Computed values

Ni6AuIn3Sn2 (Pmm2), substitutional silicon impurity at the tin site (site 1 of 2), 1 of 4 replaced / PBEsol / electronic density of states near the Fermi level (within about 0.4 eV) 0.621 states/eV per atom
Hf2Zr2Al3 (P6/mmm), substitutional niobium impurity at the zirconium site, 1 of 12 replaced / r²SCAN+SOC / electronic density of states near the Fermi level (within about 0.4 eV) 0.525 states/eV per atom
MoNi2Cu (P4/mmm) / r2SCAN / electronic density of states near the Fermi level (within about 0.4 eV) 0.778 states/eV per atom
Si3CGe2 (Cm), neutral silicon vacancy (site 1 of 3), 36-site supercell / PBEsol / electronic density of states near the Fermi level (within about 0.4 eV) 0.189 states/eV per atom